PBE+D3 run on rhombohedral InGaAsSb (space group R3m, rhombohedral) finished: density of states within about 0.2 eV of the Fermi level = 0.112 states/eV per atom
DFT-PBEsol run on orthorhombic Sc2YBAs4 (space group Pmmm, orthorhombic), at 5 GPa finished: density of states within about 0.2 eV of the Fermi level = 0.402 states/eV per atom